First-principles data

Crystal & Space group & Case & Functional & Result \\
\hline
zincblende BeTe & - & -0.8% biaxial strain in the (111) plane & mBJ & direction-averaged hole mass mh (harmonic mean) 0.327 m_e \\
AlGaPSb & Pmc2_1 & - & PBEsol & shear sound speed (polycrystalline) 2.919 km/s; Debye temperature derived from elastic moduli 333.8 K \\